HSE06 gives KLiCdO2 (space group C2/m) a computed smallest direct gap of 2.667 eV.

r²SCAN gives Rb2TlAs (space group Amm2) (on the lattice of Cs2TlAs) a computed smallest direct gap of 0.504 eV.

r²SCAN gives CrNbCN (space group C2/m) a density of 7.021 g/cm³, a mean distance to the nearest neighbour of 2.097 Å, a lattice constant a of 10.22 Å, a lattice constant b of 3.084 Å, a lattice constant c of 5.198 Å and a β of the conventional cell of 99.18 °.

MS-B86bl gives AgCu2AsSe4 (space group P-42m) (remark: doubtful: it relaxed to a cell whose proportions differ from the given one's by over 8%) a formation energy of 0.07 eV per atom.